According to r2SCAN+rVV10, HfCl4 adsorbed on clean (110)-oriented NiAl surface (lateral cell area: 0.92 nm²) has a change in the cell's dipole moment on adsorption (positive if its positive end points outward) of -0.02 e Å, an adsorption-induced work function change of 0.03 eV, a zero-point vibrational energy correction to E_ads of 0.01 eV and a ΔS_ads^harm at 250 °C, 1 bar of -170 J/(mol K).

According to LAK on r2SCAN geometries, In-doped Si3Ge (P-4m2, 1.5×10²¹ cm⁻³, 4.17% of Si sites substituted) (ordered alloy, periodic array of neutral dopants, site beside 2 Si and 2 Ge, at the undoped r2SCAN lattice, site symmetry mm2, no spin-orbit coupling) (remark: not checked against measurements; another form is close in energy, and other methods may prefer it) has a valence band maximum minus Fermi energy for the pristine crystal with an equal number of holes in the rigid-band picture of 0.422 eV and a DOS at the Fermi level in the rigid-band approximation (undoped host, same hole density) of 6e+21 per eV per cm³.

According to HSE06 + Boltzmann transport with a constant mean free path, ScPt2Sn in Fm-3m (r2SCAN structure) (remark: not checked against measurements; the lattice has imaginary phonons at 295 K in one or more functionals) has a transverse Lorentz-force magnetoresistance Δρ/ρ (mean over three axes, B × MFP = 100 T nm) of 1.7 %, a transverse Lorentz-force magnetoresistance Δρ/ρ (mean over three axes, B × MFP = 1000 T nm) of 45 %, an orbital Δρ_∥/ρ_0 averaged over three axes at Bℓ = 100 T·nm of 0.90 % and an orbital Δρ_∥/ρ_0 averaged over three axes at Bℓ = 1000 T·nm of 19 %.

At the r2SCAN+rVV10 level, a bilayer of α-In2Se3 (fourfold side up) on α-In2Se3 (fourfold side down) midway between AbBcA BaCcB and AbBcA CbAaC stacking (anions in capital letters, lowest plane first, gate-doped equally from both sides, carrier distribution at 300 K, atoms not allowed to move) (remark: not checked against measurements) shows an electronic free energy relative to AbBcA BaCcB stacking with 3×10¹³ holes per cm² of 21.94 meV per unit cell, an electronic free energy relative to AbBcA BaCcB stacking with 1×10¹³ holes per cm² of 22.02 meV per unit cell, an electronic free energy relative to AbBcA BaCcB stacking with 0.3×10¹³ holes per cm² of 21.98 meV per unit cell, an electronic free energy relative to AbBcA BaCcB stacking with no carriers of 21.96 meV per unit cell, an electronic free energy relative to AbBcA BaCcB stacking with 0.3×10¹³ electrons per cm² of 21.97 meV per unit cell and an electronic free energy relative to AbBcA BaCcB stacking with 1×10¹³ electrons per cm² of 21.97 meV per unit cell.

According to LC-ωPBE-D3(BJ)/SMD//B3LYP-D4, HF-induced Si–H bond rupture in SiF3-H in aqueous media (3 extra explicit H2O, [etchant] = 1 M, associative pathway) (remark: this method missed its lab check) has a Gibbs free energy of the reactant complex relative to the separated reactants at 25 °C of 32.6 kJ mol⁻¹, a free energy of intermediate 1 (adduct) at 25 °C with respect to the separated reactants of 1.3 kJ mol⁻¹, a ΔG‡(TS2) with respect to the separated reactants for Si–O bond formation at 25 °C of 28.0 kJ mol⁻¹, a G_rel of intermediate 2 (adduct, 25 °C, reference: reactants at infinite separation) of 22.0 kJ mol⁻¹, a Gibbs energy of the third transition state relative to the separated reactants (Si-H breaks and H transfer, 25 °C) of 47.8 kJ/mol and a G_rel of the product complex (25 °C, reference: infinitely separated reactants) of -79.9 kJ mol⁻¹.

According to HISS + one-dimensional multiphonon theory with HSE06 coupling, Cu_Ga in beta-Ga2O3 in C2/m (6-coordinate Ga site, mean Ga–O bond length 2.00 Å, spin-only moments 2 μB (charge 0) and 1 μB (charge -1)) (remark: the host also self-traps holes; other routes probably dominate; such values missed their lab check badly, and real capture can be far faster) has a direct multiphonon hole capture cross-section at 300 K, charge state -1 of 6.2e-18 cm².

According to ωB97M-V/SMD//B3LYP-D4, the intermediate in the aqueous cleavage of the Si-H bond of Si(OSiH3)3-H (a cluster model of silicon's native oxide) by F⁻ (3 further explicit waters, etchant at 1 mol/L, associative path; at this point: adduct) has a Wiberg index of the scissile Si–H bond to the leaving group of 0.81, an intrinsic atomic orbital partial charge on the central silicon atom of 1.65 e, an IAO charge q(H) of the leaving atom of -0.24 e and a Si–F Wiberg index for the newly created bond of 0.43.

According to rev-vdW-DF2//r2SCAN+rVV10, MoO2Cl2 adsorbed on a full inhibitor layer of CF3COOH (bound by CF3COOH + OH* → C2O2F3* + H2O; 3.4 per nm²) on a-SiO2 with an OH site density of 4.1 sites/nm² (lateral cell area: 1.45 nm²) (remark: not checked against measurements; one patch of a glass that a learned potential made; the slab has a lower form) has a molecular adsorption energy (negative if bound) of -0.34 eV.

At the r2SCAN level, B_i in monoclinic HfO2 (spin state with total moment 1 μB for defect charge +2 and 0 μB for defect charge +1, metastable form of the defect at charge +2) (remark: one charge is never the lowest (negative U); such barriers missed their lab check, and real ones can be far lower) shows a classical barrier to electron trapping by the defect in charge state +2, from configuration-coordinate curves of 0.22 eV and an E_b (Marcus), electron capture, q = +2 of 0.15 eV.

At the r2SCAN-D4/SMD//B3LYP-D4 level, the solution-phase reaction Zr(OH)3(OSi(OH)3) + H3PO4 = Zr(OH)3(OP(O)(OH)2) + Si(OH)4 (as written, in water) (1 mol dm⁻³ in pure water, undissociated forms, no explicit solvent) (remark: checked against only a few measurements) shows a Gibbs free energy of reaction at 25 °C of -11.8 kJ mol⁻¹.

At the r2SCAN+rVV10//rev-vdW-DF2 level, SiHOC(CH3)(CHC(CH3)(O))* → acac* + SiH* on the Si-terminated PtSi(011) surface (b < a < c) (acac: acetylacetonate) (remark: the same calculation in rev-vdW-DF2 missed its lab check; a much lower path may exist) shows an E_TS − E_IS, with the adsorbed reactant as initial state of 1.77 eV.

At the r2SCAN level, an O atom (bonded to 2 In and 1 Zn; to 2 In and 2 Zn without the defect; 3.88 Å from the defect) at interstitial H (charge -1; as a hydroxyl; nearest metals Ga at 2.4 Å, Zn at 2.5 Å, Zn at 2.5 Å, In at 2.5 Å and Zn at 2.6 Å) in amorphous indium gallium zinc oxide with an atomic ratio of In:Ga:Zn = 2:1:3 (remark: such values missed their lab check; a learned potential made the glass; it may ionize in a larger cell; metals trap two of the electrons, and in HSE06 such forms are almost never as stable as charge +1; includes a lasting rearrangement of the glass; the sign means little, as η is near 1) shows a ¹⁷O quadrupole coupling constant (C_Q) of 3.29 MHz and an asymmetry η_Q of the quadrupole coupling tensor of 1.

According to HSE06 on r2SCAN geometries, an O atom (bonded to 3 In and 1 Ga; to 2 In and 1 Ga without the defect; 2.65 Å from the defect) at an O vacancy (charge 0; the missing O was bonded to 2 In and 2 Ga; nearest metals Ga at 1.7 Å, In at 1.8 Å, In at 2.4 Å, Ga at 2.5 Å and In at 3.3 Å) in underdense amorphous InGaZnO4 of density 5.53 g/cm³ (remark: such values missed their lab check; a learned potential made the glass) has a ¹⁷O quadrupole coupling constant (C_Q) of 2.83 MHz.

According to CCSD(T)//ωB97X-D3(BJ), the gas-phase dissociative electron attachment e⁻ + Co(SiH3)(CO)2 → Co(CO)2 + SiH3⁻ (remark: not checked against measurements; a ground state's spin is unsure) has a thermodynamic energy threshold E_thr at 0 K of 0.33 eV.

According to r2SCAN+rVV10, single Zn adatom on a defect-free, free-standing h-BN monolayer (remark: this method missed its lab check) has a depth of the deepest binding site below the free-atom energy (positive if bound) of 0.14 eV, a saddle-point energy for permeation relative to the free atom of 7.45 eV, an energy change on moving one Zn atom from the bulk to its most stable site of 1.54 eV and an energy of the penetration transition state referenced to bulk Zn of 9.14 eV.

According to HSE06 on r2SCAN geometries, the coherent twin boundary on (111) in InSb in F-43m (a rotation twin, under 2% tensile biaxial strain in the plane) (remark: the cell has little or no gap) has an electron potential-energy step across the fault, towards the cation face of 0.007 eV.

At the LAK on r2SCAN geometries level, an In atom (bonded to 5 O; to 6 O without the defect; 2.97 Å from the defect) at an O vacancy (charge +2; the missing O was bonded to 4 In; nearest metals In at 2.0 Å, In at 2.2 Å, In at 2.3 Å, In at 3.0 Å and Ga at 3.2 Å) in amorphous In-Ga oxide (In:Ga = 3:1) (remark: such values missed their lab check, which had only other elements; a learned potential made the glass) shows a ¹¹⁵In quadrupole coupling C_Q (eQV_zz/h) of 319 MHz.

At the HSE06 ΔSCF on r2SCAN+rVV10 geometries level, an O atom (bonded to H and C, and to Al of the surface) of intact adsorbed EtOH on AlN(10-10) (clean surface) (coverage = 1.08/nm2) (remark: not checked against measurements; at best metastable, as a reacted form is lower) shows a core-level O 1s binding-energy shift (relative to O bonded to H and C in gaseous EtOH) of 0.88 eV.

At the harmonic transition-state theory on RPBE//rev-vdW-DF2 level, the elementary step SiFI* + * → SiI* + F* on CoSi2(111) with Si termination shows a log10 of the forward rate constant in s⁻¹ at 200 °C of 3.8, a log10 of the forward rate constant in s⁻¹ at 300 °C of 5.4, a log10 of the forward rate constant in s⁻¹ at 400 °C of 6.5 and a log₁₀(k_−1/s⁻¹), reverse step, per site with θ = 1 for each reacting adsorbate, T = 300 °C of 4.9.

At the transition-state theory on HSE06-D3(BJ)//r2SCAN+rVV10 level, the reaction Ge2H6(g) → GeH3* + GeH3* (dissociative adsorption; the two halves go to facing atoms of two dimer rows) at whichever two nearby dimer atoms give the lowest path (bare Si and bare Si) on clean Si(001)-2×1, strained by −3.0% in its plane (2.22 nm² cell) (remark: r2SCAN+rVV10 missed its lab check on barriers; a state with two lone dangling bonds may have a lower, spin-polarized form) shows a log10 k_ads→TS (k in s⁻¹) at 800 °C of 9.6 and a log10 k_ads→TS (k in s⁻¹) at 1000 °C of 10.1.

According to r2SCAN, a Zn atom (bonded to 3 O; to 4 O without the defect; 3.20 Å from the defect) at interstitial H (charge -1; as a hydroxyl; nearest metals Ga at 2.7 Å, Zn at 2.7 Å, In at 2.9 Å, In at 2.9 Å and In at 3.1 Å) in amorphous indium gallium zinc oxide with an atomic ratio of In:Ga:Zn = 2:2:1 (remark: not checked against measurements; a learned potential made the glass; metals trap two of the electrons, and in HSE06 such forms are almost never as stable as charge +1; without the cell's charged background, about 0.2 eV higher per unit of positive charge; with the core hole its sign may differ) has an initial-state contribution to the Zn 1s binding energy shift from the average over Zn atoms in the defect-free film of 0.55 eV and an initial-state Zn 1s core-level binding energy shift relative to the same atom in the defect-free structure of 0.46 eV.

At the harmonic transition-state theory on r2SCAN+rVV10//rev-vdW-DF2 level, the elementary step TaHBr4* + * → TaBr4* + H* on Al3Ta(110) with Al termination (remark: the same calculation in rev-vdW-DF2 missed its lab check on barriers) shows a log10 of the forward rate constant in s⁻¹ at 200 °C of 7.5, a log10 of the forward rate constant in s⁻¹ at 300 °C of 8.5, a log10 of the forward rate constant in s⁻¹ at 400 °C of 9.1 and a log₁₀(k_−1/s⁻¹), reverse step, per site with θ = 1 for each reacting adsorbate, T = 300 °C of 8.5.

According to PBEsol on r2SCAN geometries, Al at an Ru site in a-Ru50Zr50 (arithmetic mean over sites) (remark: not checked against measurements; a learned potential made the glass) has an energy of substitution with Al and Ru chemical potentials taken from the bulk elements of -0.48 eV.

According to scalar-relativistic MP2, a single gas-phase pair of neutral Mn and Rh atoms (lowest state found, classical two-body scattering using the repulsive portion of V(R), COM collision energy) (remark: not checked against measurements; less sure, as one determinant describes the pair poorly; far from CCSD(T), as second order isn't enough) has a cross section for momentum transfer at an energy of 100 eV of 3.64 Å², a cross section for momentum transfer at an energy of 300 eV of 2.38 Å², a cross section for momentum transfer at an energy of 1000 eV of 1.37 Å² and a cross section for momentum transfer at an energy of 3000 eV of 0.728 Å².